Calculated properties

crystal	system	functional	remark	result
amorphous SiO₂ with 4.1 Si-CH₃ groups/nm²	C atom (in C4H8O; bonded to H, O and C, and to C of the surface) of reacted butanal (turned into C5H11O (with CH3 from the slab, on Si)), areal coverage of 0.69 per square nanometer	r2SCAN ΔSCF on r2SCAN+rVV10 geometries	its lab check passed, but had no case like this; one small patch, and a learned potential made the glass; other products may be lower	core-level C 1s binding energy (from the vacuum level of the adsorbate-free surface, calibrated to one measured line) 291.03 eV
bare Ru(0001)	C atom (in C2H6N; bonded to 3 H and N; one of 2 alike) of reacted Ta(NMe2)5 (split into C8H24N4Ta (on Ru) and C2H6N (on Ru)), coverage 0.99 per nm²	PBEsol ΔSCF on r2SCAN+rVV10 geometries	its lab check passed, but had no case like this; other products may be lower	core-level C 1s binding energy (from the Fermi level, calibrated to one measured line) 285.29 eV
adsorbate-free Mo(110)	C atom (in C6H6N; bonded to H and 2 C, and to 2 Mo of the surface; one of 2 alike) of the adsorbed product of the step aniline → NHPh* + H* (aniline dissociates at a bond to H), areal coverage of 0.89 per square nanometer	r2SCAN ΔSCF on r2SCAN+rVV10 geometries	its lab check passed, but had no case like this; the product may have lower forms	core-level C 1s binding energy (from the Fermi level, calibrated to one measured line) 284.59 eV
hydroxylated α-Al2O3(0001), with 15.3 bridging OH per nm²	C atom (in C8H10O2Ru; bonded to 3 H and C; one of 2 alike) of the adsorbed product of the step Ru(dmbd)(CO)3 → Ru(dmbd)(CO)2* + CO (dmbd = 2,3-dimethylbutadiene), coverage 0.73 per nm²	HSE06 ΔSCF on r2SCAN+rVV10 geometries	its lab check passed, but had no case like this; the product may have lower forms	core-level C 1s binding energy (from the vacuum level of the adsorbate-free surface, calibrated to one measured line) 289.85 eV
amorphous HfO2 with 6.7 OH per nm²	C atom (bonded to 3 H and C) of intact adsorbed EtOH, coverage 0.84 per nm²	PBEsol ΔSCF on r2SCAN+rVV10 geometries	its lab check passed, but had no case like this; one small patch, and a learned potential made the glass	core-level C 1s binding energy (from the vacuum level of the adsorbate-free surface, calibrated to one measured line) 289.64 eV
H-terminated Si(100)-(2×1) (one H per dimer atom)	C atom (in C5H13AlO; bonded to H, O and 2 C) of reacted AlMe2(OiPr) (inserted into a surface Si-Si bond), areal coverage of 0.85 per square nanometer	HSE06 ΔSCF on r2SCAN+rVV10 geometries	its lab check passed, but had no case like this; other products may be lower; less sure, as electrons probably drifted into a level that the hole pulls down	core-level C 1s binding energy (from the vacuum level of the adsorbate-free surface, calibrated to one measured line) 291.90 eV